Formula	Space group	Functional	Bulk resistivity at room temperature [μΩ cm]
V5RhSi2	P-4m2, no. 115	r2SCAN	42.0
Mn2Co3Ge	P-3m1	PBEsol	31.0
Pd2Ga3	P-3m1	r2SCAN	18.0
Li2IrIn	F-43m, no. 216	PBEsol + spin-orbit coupling	9.3
ZrMoP	P-62m, no. 189	r2SCAN	53.0
Au2Bi	Fd-3m, no. 227	r2SCAN	65.0
LaNi2Al5	Immm	r2SCAN	11.0
Ca2MgPt2	Immm	r2SCAN	9.4